dissociation of [Mn(H<sub>3</sub>SiO<sub>4</sub>)(H<sub>2</sub>O)<sub>5</sub>]⁺ into [Mn(H<sub>3</sub>SiO<sub>4</sub>)(OH)(H<sub>2</sub>O)<sub>4</sub>] and H⁺ in aqueous solution, ligand, in any protonation state: silicate by r²SCAN-D4/SMD//B3LYP-D4 with no outer waters and a literature proton hydration energy (remark: the same calculation in ωB97M-V/SMD missed its lab check; the method's mean absolute error on like measurements is 4.0 log units) -> acidity constant pK_a at 25 °C 10.4
reaction [Ag(C<sub>2</sub>H<sub>3</sub>O<sub>2</sub>)(H<sub>2</sub>O)<sub>2</sub>](aq) ⇌ [Ag(C<sub>2</sub>H<sub>3</sub>O<sub>2</sub>)(OH)]⁻(aq) + H<sub>2</sub>O + H⁺(aq), ligand, in any protonation state: acetate by ωB97M-V/SMD//B3LYP-D4 with 12 explicit outer waters (remark: this method missed its lab check; the method's mean absolute error on like measurements is 1.6 log units) -> acidity constant pK_a at 25 °C 12.4, standard reaction free energy ΔG° at 25 °C 70.7 kJ mol⁻¹